Computed values

amorphous Si3N4 with 4.3×10¹⁴ cm⁻² NH2 and 4.3×10¹⁴ cm⁻² NH, reaction Ru(tmm)(CO)3 → Ru(tmm)(CO)2* + CO (Ru(tmm)(CO)3 = tricarbonyl(trimethylenemethane)ruthenium) at a full inhibitor layer of benzenethiol (bound by PhSH + NH2* → C6H5S* + NH3; 3.4 per nm²), less one molecule per cell,, 1.16 nm² cell, gas at 10 Pa | transition-state theory on ωB97M-V//r2SCAN+rVV10 (remark: not checked against measurements; an unconfirmed saddle; its edge-sharing tetrahedra may be unusually reactive; one patch of a glass that a learned potential made; the slab has a lower form; with estimated vibrations) | log k (base 10, k in s⁻¹) for the surface reaction from the adsorbed state at 250 °C: -8.5
reaction MoCp(NH)* + H* → Mo(NH)* + CpH* on Mo/N-terminated β-Mo2N(001) | rev-vdW-DF2 (remark: this method puts whole depositions too far uphill; the program warned about an electronic state) | energy change of the surface reaction, each species adsorbed on its own: 1.12 eV
LiIr (P-6m2) | RPBE (remark: not checked against measurements) | aa component of the squared intraband plasma frequency, (ħω_p,aa)²: 70.4 eV² | c-axis Drude plasma energy squared: 0.246 eV²
surface reaction SiI2N(C(CH3)(NCH3))(CH3)(ads) → Me-amd(ads) + SiI2(ads) on CoSi2(111) (Si termination), Me-amd: N,N'-dimethylacetamidinate | RPBE//rev-vdW-DF2 (remark: not checked against measurements) | energy change of the surface reaction, each species adsorbed on its own: -0.08 eV
Te-doped m-ZrO2 (P21/c), 12.5 cat% Te, stress-free, one quasi-random Zr28Te4O64 cell | r2SCAN+rVV10 | theoretical density: 5.911 g cm⁻³ | effective polar optical phonon frequency: 314 1/cm
removal of SiH3 from gaseous Ge(SiH3)2 to leave Ge(SiH3) | PBE0-D3(BJ)//ωB97X-D3(BJ) (remark: not checked against measurements) | bond dissociation energy (BDE) at 0 K: 2.47 eV
4H-silicon carbide, tungsten incorporated on the silicon sublattice, 4H polytype, quasi-cubic (k) Si site, neutral, 2 unpaired electrons | PBEsol (remark: from a small supercell, whose images affect the defect strongly) | nearest-neighbor W–C distance (3 C atoms): 2.01 Å | W–C stretching force constant for the 3 nearest C neighbors: 15.3 eV/Å² | interatomic distance r(W–C) to the 4th closest C atom: 2.08 Å | bond-stretching force constant k between W and its 4th closest C atom: 10.9 eV/Å²
polar Pca2₁ Hf0.5Zr0.5O2 containing Er on 6.25% of cation sites together with compensating O-site vacancies on 1.56% of O sites, (111) film at 0% biaxial strain, one quasi-random Hf15Zr15Er2O63 cell, single domain, axis 1 the long one and 3 along the polarization as counted from fluorite | r2SCAN (remark: not checked against measurements) | d33,eff of a clamped film along the film normal: -2.02 pm/V